Computed values

compound, case, functional, remark, BE(C 1s) relative to E_vac of the surface prior to adsorption (single-line experimental calibration) [eV]
"HfO₂(001) (monoclinic, clean surface)", "C atom (in C10H30N5Ta; bonded to 3 H and N; one of 10 alike) of reacted Ta(NMe2)5 (split into C8H24N4Ta (on Hf and O) and C2H6N (on Hf)), at a coverage of 0.95/nm²", PBEsol ΔSCF on r2SCAN+rVV10 geometries, "its lab check passed, but had no case like this; the surface is metastable, as it has a lower form; includes a rearrangement of the slab; other products may be lower", 290.55
bare β-Si3N4(0001), "C atom (in C5H5Mg; bonded to H, 2 C and Mg; one of 2 alike) of reacted MgCp2 (split into C5H5Mg (on N and Si) and C5H5 (on Si)), coverage 0.67 per nm²", HSE06 ΔSCF on r2SCAN+rVV10 geometries, "its lab check passed, but had no case like this; the surface is metastable, as it has a lower form; other products may be lower", 290.30